First-principles data

r2SCAN + T-matrix and Boltzmann transport gives a Zn interstitial (Znᵢ) in Si (1 × 10²⁰ cm⁻³ defects in the +1 charge state, 1 unpaired electron each, excluding scattering by free carriers) (remark: this method missed its lab check on dopants that give free carriers; leaves out scattering by the defect's spin or reorientation) a mean phonon-defect scattering rate from the force-constant change alone (1 THz) of 0.016 ns⁻¹, a mean phonon-defect scattering rate from the force-constant change alone (1.5 THz) of 0.088 ns⁻¹, a mean phonon-defect scattering rate from the force-constant change alone (2 THz) of 0.33 ns⁻¹, a mean phonon-defect scattering rate from the force-constant change alone (3 THz) of 5.5 ns⁻¹, a mean phonon-defect scattering rate from the force-constant change alone (4 THz) of 41 ns⁻¹ and a mean phonon-defect scattering rate from the force-constant change alone (6 THz) of 24 ns⁻¹.
PBEsol (partly with r2SCAN force constants) + T-matrix and Boltzmann transport predicts that a Mg dopant on a C site (MgC) in 4H-SiC (4H structure, C(k) site, net charge +2, spin 2S = 2, Mg off-center after relaxation, free-carrier scattering omitted, 1E20 defects/cc) (remark: the same calculation in r2SCAN missed its lab check on dopants that give free carriers; the defect's scattering is probably a little low; leaves out scattering by the defect's spin or reorientation; from a small supercell, whose images affect the defect strongly) has a mean phonon-defect scattering rate from the force-constant change alone (2 THz) of 1.3 ns⁻¹, a mean phonon-defect scattering rate from the force-constant change alone (3 THz) of 25 ns⁻¹, a mean phonon-defect scattering rate from the force-constant change alone (4 THz) of 210 ns⁻¹, a mean phonon-defect scattering rate from the force-constant change alone (6 THz) of 140 ns⁻¹, a mean phonon-defect scattering rate from the force-constant change alone (8 THz) of 210 ns⁻¹ and a mean phonon-defect scattering rate from the force-constant change alone (12 THz) of 230 ns⁻¹.
PBEsol (partly with r2SCAN force constants) + T-matrix and Boltzmann transport predicts that a Se dopant on an O site (SeO) in beta-Ga₂O₃ (space group C2/m) (3-coordinated O site shared by two Ga octahedra, 1×10²⁰ uncharged defects per cm³) (remark: the same calculation in r2SCAN missed its lab check; the longest shear waves are probably too slow) has a mean phonon-defect scattering rate from the force-constant change alone (1 THz) of 0.15 ns⁻¹.
r2SCAN + T-matrix and Boltzmann transport gives a B dopant on an Al site (BAl) in AlN (neutral defects at 1e20 cm⁻³) (remark: this method missed its lab check) a mean phonon-defect scattering rate from the force-constant change alone (2 THz) of 0.038 ns⁻¹, a mean phonon-defect scattering rate from the force-constant change alone (3 THz) of 0.27 ns⁻¹, a mean phonon-defect scattering rate from the force-constant change alone (4 THz) of 1.1 ns⁻¹, a mean phonon-defect scattering rate from the force-constant change alone (6 THz) of 8.7 ns⁻¹, a mean phonon-defect scattering rate from the force-constant change alone (8 THz) of 49 ns⁻¹ and a mean phonon-defect scattering rate from the force-constant change alone (12 THz) of 52 ns⁻¹.
PBEsol (partly with r2SCAN force constants) + T-matrix and Boltzmann transport gives interstitial O in β-Si3N4 (space group P63/m) (neutral, 1e20 defects/cm³) (remark: the same calculation in r2SCAN missed its lab check; this method makes the pure crystal's conductivity far too high) a mean phonon-defect scattering rate from the force-constant change alone (2 THz) of 0.18 ns⁻¹, a mean phonon-defect scattering rate from the force-constant change alone (3 THz) of 2.6 ns⁻¹, a mean phonon-defect scattering rate from the force-constant change alone (4 THz) of 2.3 ns⁻¹, a mean phonon-defect scattering rate from the force-constant change alone (6 THz) of 20 ns⁻¹, a mean phonon-defect scattering rate from the force-constant change alone (8 THz) of 54 ns⁻¹ and a mean phonon-defect scattering rate from the force-constant change alone (12 THz) of 50 ns⁻¹.
PBEsol (partly with r2SCAN force constants) + T-matrix and Boltzmann transport predicts that Mg on Be's site in wurtzite BeO (space group P63mc) (neutral, 1e20 defects/cm³) (remark: the same calculation in r2SCAN missed its lab check) has a mean phonon-defect scattering rate from the force-constant change alone (3 THz) of 0.66 ns⁻¹, a mean phonon-defect scattering rate from the force-constant change alone (4 THz) of 2.6 ns⁻¹, a mean phonon-defect scattering rate from the force-constant change alone (6 THz) of 26 ns⁻¹, a mean phonon-defect scattering rate from the force-constant change alone (8 THz) of 130 ns⁻¹, a mean phonon-defect scattering rate from the force-constant change alone (12 THz) of 60 ns⁻¹ and a mean phonon-defect scattering rate from the force-constant change alone (16 THz) of 31 ns⁻¹.
HSE06 (partly with r2SCAN force constants) + T-matrix and Boltzmann transport gives a Sn dopant on a Mg site (SnMg) in MgO (neutral defects at 1e20 cm⁻³) (remark: the same calculation in r2SCAN missed its lab check) a mean phonon-defect scattering rate from the force-constant change alone (2 THz) of 0.30 ns⁻¹, a mean phonon-defect scattering rate from the force-constant change alone (3 THz) of 2.0 ns⁻¹, a mean phonon-defect scattering rate from the force-constant change alone (4 THz) of 9.7 ns⁻¹, a mean phonon-defect scattering rate from the force-constant change alone (6 THz) of 160 ns⁻¹, a mean phonon-defect scattering rate from the force-constant change alone (8 THz) of 150 ns⁻¹ and a mean phonon-defect scattering rate from the force-constant change alone (12 THz) of 170 ns⁻¹.
PBEsol (partly with r2SCAN force constants) + T-matrix and Boltzmann transport predicts that a Sb dopant on a Zn site (SbZn) in ZnO (1E20 defects/cc, defect charge +3, free-carrier scattering off) (remark: the same calculation in r2SCAN missed its lab check on dopants that give free carriers; the defect's scattering is probably a little low; the change in the bonds probably reaches beyond the atoms calculated; the longest shear waves are probably too slow) has a mean phonon-defect scattering rate from the force-constant change alone (0.5 THz) of 0.64 ns⁻¹ and a mean phonon-defect scattering rate from the force-constant change alone (1 THz) of 10 ns⁻¹.
PBEsol (partly with r2SCAN force constants) + T-matrix and Boltzmann transport predicts that a S dopant on an O site (SO) in bixbyite In₂O₃ (neutral defects at 1e20 cm⁻³) (remark: the same calculation in r2SCAN missed its lab check) has a mean phonon-defect scattering rate from the force-constant change alone (0.5 THz) of 0.023 ns⁻¹, a mean phonon-defect scattering rate from the force-constant change alone (1 THz) of 0.36 ns⁻¹, a mean phonon-defect scattering rate from the force-constant change alone (1.5 THz) of 2.1 ns⁻¹, a mean phonon-defect scattering rate from the force-constant change alone (2 THz) of 11 ns⁻¹, a mean phonon-defect scattering rate from the force-constant change alone (3 THz) of 48 ns⁻¹ and a mean phonon-defect scattering rate from the force-constant change alone (4 THz) of 50 ns⁻¹.
PBEsol (partly with r2SCAN force constants) + T-matrix and Boltzmann transport gives an Al dopant on a Ga site (AlGa) in GaAs (neutral defects at 1e20 cm⁻³) (remark: the same calculation in r2SCAN missed its lab check) a mean phonon-defect scattering rate from the force-constant change alone (0.5 THz) of 0.00026 ns⁻¹, a mean phonon-defect scattering rate from the force-constant change alone (1 THz) of 0.0071 ns⁻¹, a mean phonon-defect scattering rate from the force-constant change alone (1.5 THz) of 0.081 ns⁻¹, a mean phonon-defect scattering rate from the force-constant change alone (2 THz) of 1.0 ns⁻¹, a mean phonon-defect scattering rate from the force-constant change alone (3 THz) of 0.97 ns⁻¹ and a mean phonon-defect scattering rate from the force-constant change alone (4 THz) of 0.072 ns⁻¹.
PBEsol (partly with r2SCAN force constants) + T-matrix and Boltzmann transport gives a Mg interstitial (Mgᵢ) in BN (space group F4̄3m) (1E20 defects/cc, defect charge +2, free-carrier scattering off) (remark: the same calculation in r2SCAN missed its lab check on dopants that give free carriers; the defect's scattering is probably a little low; from a small supercell, whose images affect the defect strongly) a mean phonon-defect scattering rate from the force-constant change alone (3 THz) of 0.88 ns⁻¹, a mean phonon-defect scattering rate from the force-constant change alone (4 THz) of 3.0 ns⁻¹, a mean phonon-defect scattering rate from the force-constant change alone (6 THz) of 20 ns⁻¹, a mean phonon-defect scattering rate from the force-constant change alone (8 THz) of 88 ns⁻¹, a mean phonon-defect scattering rate from the force-constant change alone (12 THz) of 360 ns⁻¹ and a mean phonon-defect scattering rate from the force-constant change alone (16 THz) of 170 ns⁻¹.
HSE06 (partly with r2SCAN force constants) + T-matrix and Boltzmann transport predicts that O on C's site in C (space group Fd-3m) (charge +2, no free-carrier scattering, 1e20 defects/cm³) (remark: the same calculation in r2SCAN missed its lab check on dopants that give free carriers; from a small supercell, whose images affect the defect strongly) has a mean phonon-defect scattering rate from the force-constant change alone (4 THz) of 0.90 ns⁻¹, a mean phonon-defect scattering rate from the force-constant change alone (6 THz) of 7.1 ns⁻¹, a mean phonon-defect scattering rate from the force-constant change alone (8 THz) of 57 ns⁻¹, a mean phonon-defect scattering rate from the force-constant change alone (12 THz) of 180 ns⁻¹, a mean phonon-defect scattering rate from the force-constant change alone (16 THz) of 38 ns⁻¹ and a mean phonon-defect scattering rate from the force-constant change alone (24 THz) of 63 ns⁻¹.
r2SCAN + T-matrix and Boltzmann transport gives an O interstitial (Oᵢ) in zinc-blende AlP (neutral defects at 1e20 cm⁻³) (remark: this method missed its lab check; rough, as an atom is too loosely held to be harmonic; its structure depends on the supercell's size) a mean phonon-defect scattering rate from the force-constant change alone (1 THz) of 5.4 ns⁻¹, a mean phonon-defect scattering rate from the force-constant change alone (1.5 THz) of 1.6 ns⁻¹, a mean phonon-defect scattering rate from the force-constant change alone (2 THz) of 9.1 ns⁻¹, a mean phonon-defect scattering rate from the force-constant change alone (3 THz) of 39 ns⁻¹, a mean phonon-defect scattering rate from the force-constant change alone (4 THz) of 68 ns⁻¹ and a mean phonon-defect scattering rate from the force-constant change alone (6 THz) of 41 ns⁻¹.
PBEsol (partly with r2SCAN force constants) + T-matrix and Boltzmann transport predicts that a Ta dopant on a Si site (TaSi) in zinc-blende Ge₀.₅Si₀.₅ (chemically ordered cell, 1E20 defects/cc, each of charge +1, Ta relaxes to a quasi-interstitial position next to its vacated site, carrier scattering of phonons omitted) (remark: the same calculation in r2SCAN missed its lab check on dopants that give free carriers; from a small supercell, whose images affect the defect strongly; the real, disordered material conducts heat much less well; the force constants are rough) has a mean phonon-defect scattering rate from the force-constant change alone (0.5 THz) of 0.061 ns⁻¹, a mean phonon-defect scattering rate from the force-constant change alone (1 THz) of 1.4 ns⁻¹, a mean phonon-defect scattering rate from the force-constant change alone (1.5 THz) of 83 ns⁻¹, a mean phonon-defect scattering rate from the force-constant change alone (2 THz) of 60 ns⁻¹, a mean phonon-defect scattering rate from the force-constant change alone (3 THz) of 140 ns⁻¹ and a mean phonon-defect scattering rate from the force-constant change alone (4 THz) of 170 ns⁻¹.
PBEsol (partly with r2SCAN force constants) + T-matrix and Boltzmann transport predicts that a Sb dopant on an Al site (SbAl) in AlAs (neutral defects at 1e20 cm⁻³) (remark: the same calculation in r2SCAN missed its lab check; from a small supercell, whose images affect the defect strongly) has a mean phonon-defect scattering rate from the force-constant change alone (0.5 THz) of 0.29 ns⁻¹, a mean phonon-defect scattering rate from the force-constant change alone (1 THz) of 8.7 ns⁻¹, a mean phonon-defect scattering rate from the force-constant change alone (1.5 THz) of 290 ns⁻¹, a mean phonon-defect scattering rate from the force-constant change alone (2 THz) of 110 ns⁻¹, a mean phonon-defect scattering rate from the force-constant change alone (3 THz) of 59 ns⁻¹ and a mean phonon-defect scattering rate from the force-constant change alone (4 THz) of 47 ns⁻¹.
HSE06 (partly with r2SCAN force constants) + T-matrix and Boltzmann transport predicts that an In dopant on a Ga site (InGa) in GaN (neutral defects at 1e20 cm⁻³) (remark: the same calculation in r2SCAN missed its lab check) has a mean phonon-defect scattering rate from the force-constant change alone (1 THz) of 0.012 ns⁻¹, a mean phonon-defect scattering rate from the force-constant change alone (1.5 THz) of 0.064 ns⁻¹, a mean phonon-defect scattering rate from the force-constant change alone (2 THz) of 0.23 ns⁻¹, a mean phonon-defect scattering rate from the force-constant change alone (3 THz) of 1.8 ns⁻¹, a mean phonon-defect scattering rate from the force-constant change alone (4 THz) of 18 ns⁻¹ and a mean phonon-defect scattering rate from the force-constant change alone (6 THz) of 12 ns⁻¹.
HSE06 (partly with r2SCAN force constants) + T-matrix and Boltzmann transport gives a Cu interstitial (Cuᵢ) in c-BAs (1E20 defects/cc, defect charge +1, free-carrier scattering off) (remark: the same calculation in r2SCAN missed its lab check on dopants that give free carriers) a mean phonon-defect scattering rate from the force-constant change alone (1.5 THz) of 0.087 ns⁻¹, a mean phonon-defect scattering rate from the force-constant change alone (2 THz) of 0.30 ns⁻¹, a mean phonon-defect scattering rate from the force-constant change alone (3 THz) of 2.1 ns⁻¹, a mean phonon-defect scattering rate from the force-constant change alone (4 THz) of 13 ns⁻¹, a mean phonon-defect scattering rate from the force-constant change alone (6 THz) of 45 ns⁻¹ and a mean phonon-defect scattering rate from the force-constant change alone (8 THz) of 67 ns⁻¹.
PBEsol (partly with r2SCAN force constants) + T-matrix and Boltzmann transport predicts that a Ni dopant on an Al site (NiAl) in alpha-Al₂O₃ (defect density 1e20 cm-3, -1 charge state, 2 unpaired spins, electron-phonon scattering not included) (remark: the same calculation in r2SCAN missed its lab check on dopants that give free carriers; the defect's scattering is probably a little low; leaves out scattering by the defect's spin or reorientation) has a mean phonon-defect scattering rate from the force-constant change alone (2 THz) of 0.086 ns⁻¹, a mean phonon-defect scattering rate from the force-constant change alone (3 THz) of 0.45 ns⁻¹, a mean phonon-defect scattering rate from the force-constant change alone (4 THz) of 1.6 ns⁻¹, a mean phonon-defect scattering rate from the force-constant change alone (6 THz) of 13 ns⁻¹, a mean phonon-defect scattering rate from the force-constant change alone (8 THz) of 28 ns⁻¹ and a mean phonon-defect scattering rate from the force-constant change alone (12 THz) of 79 ns⁻¹.
PBEsol (partly with r2SCAN force constants) + T-matrix and Boltzmann transport predicts that Sn on Ge's site in rutile GeO2 (space group P42/mnm) (neutral, 1e20 defects/cm³) (remark: the same calculation in r2SCAN missed its lab check) has a mean phonon-defect scattering rate from the force-constant change alone (1.5 THz) of 0.11 ns⁻¹, a mean phonon-defect scattering rate from the force-constant change alone (2 THz) of 0.29 ns⁻¹, a mean phonon-defect scattering rate from the force-constant change alone (3 THz) of 1.6 ns⁻¹, a mean phonon-defect scattering rate from the force-constant change alone (4 THz) of 17 ns⁻¹, a mean phonon-defect scattering rate from the force-constant change alone (6 THz) of 26 ns⁻¹ and a mean phonon-defect scattering rate from the force-constant change alone (8 THz) of 52 ns⁻¹.
HSE06 (partly with r2SCAN force constants) + T-matrix and Boltzmann transport gives a Sn dopant on an In site (SnIn) in InAs (1E20 defects/cc, defect charge +1, free-carrier scattering off) (remark: the same calculation in r2SCAN missed its lab check on dopants that give free carriers; the defect's scattering is probably a little low) a mean phonon-defect scattering rate from the force-constant change alone (0.5 THz) of 0.0048 ns⁻¹, a mean phonon-defect scattering rate from the force-constant change alone (1 THz) of 0.14 ns⁻¹, a mean phonon-defect scattering rate from the force-constant change alone (1.5 THz) of 4.5 ns⁻¹ and a mean phonon-defect scattering rate from the force-constant change alone (2 THz) of 13 ns⁻¹.
HSE06 (partly with r2SCAN force constants) + T-matrix and Boltzmann transport predicts that a Be dopant on an In site (BeIn) in InP (1E20 defects/cc, defect charge -1, free-carrier scattering off) (remark: the same calculation in r2SCAN missed its lab check on dopants that give free carriers; the defect's scattering is probably a little low) has a mean phonon-defect scattering rate from the force-constant change alone (0.5 THz) of 0.0083 ns⁻¹, a mean phonon-defect scattering rate from the force-constant change alone (1 THz) of 0.23 ns⁻¹, a mean phonon-defect scattering rate from the force-constant change alone (1.5 THz) of 2.3 ns⁻¹, a mean phonon-defect scattering rate from the force-constant change alone (2 THz) of 19 ns⁻¹ and a mean phonon-defect scattering rate from the force-constant change alone (3 THz) of 23 ns⁻¹.